First-principles data

## Sr3PtAg (space group Cmmm)
r²SCAN results
reflectance (λ = 450 nm): 36 %
reflectance (λ = 550 nm): 53 %
reflectance (λ = 633 nm): 58 %
reflectance (λ = 650 nm): 58 %

## ScHfIr (space group #62)
r²SCAN results
reflectance (λ = 450 nm): 43 %
reflectance (λ = 550 nm): 47 %
reflectance (λ = 633 nm): 47 %
reflectance (λ = 650 nm): 47 %